DFT results

We ran phonons at Γ and the response to a field (r²SCAN+rVV10) on Tl2Cu2ZrTe4 [C222] and found that its static relative permittivity supplied to AMSET is 26.5 and its polar phonon effective energy ħω_eff is 7 meV.

When alpha-Mg2V2O7 [P21/c] is calculated with phonons at Γ and the response to a field (r²SCAN), the static relative permittivity supplied to AMSET is 8.3 and the polar phonon effective energy ħω_eff is 75 meV.

When inverse spinel Zn2SnO4 [Imma] is calculated with phonons at Γ and the response to a field (r²SCAN+rVV10), the static relative permittivity supplied to AMSET is 10.6 and the polar phonon effective energy ħω_eff is 67 meV.

When HgZn3Se4 [Pmn21] (temperature: 600, bands: hse06, carriers: holes, doping: 19) is calculated with phonons at Γ and the response to a field (r²SCAN+rVV10), the static relative permittivity supplied to AMSET is 11.3 and the polar phonon effective energy ħω_eff is 22 meV.

When Cs2PtS2 [Immm] is calculated with phonons at Γ and the response to a field (r²SCAN+rVV10), the static relative permittivity supplied to AMSET is 8.6 and the polar phonon effective energy ħω_eff is 15 meV.

When CuHg2AlTe4 [I-4] (temperature: 900, bands: hse06, carriers: holes, doping: 19) is calculated with phonons at Γ and the response to a field (r²SCAN+rVV10), the static relative permittivity supplied to AMSET is 16.9 and the polar phonon effective energy ħω_eff is 12 meV.

When NaSrAs [P-62m] is calculated with phonons at Γ and the response to a field (r²SCAN+rVV10), the static relative permittivity supplied to AMSET is 15.4 and the polar phonon effective energy ħω_eff is 23 meV.

We ran phonons at Γ and the response to a field (r²SCAN) on MgHfN2 [I41/amd] and found that its static relative permittivity supplied to AMSET is 42.9 and its polar phonon effective energy ħω_eff is 80 meV.

When Cu2ZnSiTeSe3 [P1] (temperature: 600, bands: hse06, carriers: electrons, doping: 19) is calculated with phonons at Γ and the response to a field (r²SCAN+rVV10), the static relative permittivity supplied to AMSET is 11.0 and the polar phonon effective energy ħω_eff is 30 meV.

When chalcopyrite MgSnP2 is calculated with phonons at Γ and the response to a field (r²SCAN), the static relative permittivity supplied to AMSET is 10.6 and the polar phonon effective energy ħω_eff is 44 meV.

When Bi2S3 [Pnma] is calculated with phonons at Γ and the response to a field (r²SCAN+rVV10), the static relative permittivity supplied to AMSET is 65.8 and the polar phonon effective energy ħω_eff is 27 meV.

We ran phonons at Γ and the response to a field (r²SCAN+rVV10) on AgCd2GaTe4 [I-42m] (temperature: 900, bands: hse06, carriers: holes, doping: 19) and found that its static relative permittivity supplied to AMSET is 11.2 and its polar phonon effective energy ħω_eff is 20 meV.

When chalcopyrite AgInTe2 is calculated with phonons at Γ and the response to a field (r²SCAN+rVV10), the static relative permittivity supplied to AMSET is 12.2 and the polar phonon effective energy ħω_eff is 20 meV.

When Rb2Te3 [Pnma] (temperature: 600, bands: hse06, carriers: electrons, doping: 19) is calculated with phonons at Γ and the response to a field (r²SCAN), the static relative permittivity supplied to AMSET is 11.1 and the polar phonon effective energy ħω_eff is 11 meV.

We ran phonons at Γ and the response to a field (r²SCAN+rVV10) on NaCd4P3 [R-3m] and found that its static relative permittivity supplied to AMSET is 33.7 and its polar phonon effective energy ħω_eff is 20 meV.

When alpha-GeSe (temperature: 600, bands: hse06, carriers: holes, doping: 19) is calculated with phonons at Γ and the response to a field (r²SCAN+rVV10), the static relative permittivity supplied to AMSET is 19.1 and the polar phonon effective energy ħω_eff is 26 meV.